With HISS, we obtain for Bi6GeTe3Se2 in C2/m an electronic density of states near the Fermi level (within about 0.4 eV) of 0.452 states/eV per atom.
With hybrid DFT (HSE06), we obtain for tetragonal MoW4Ge3 in I4/mcm an average volume per atom of 14.9 Å3/atom.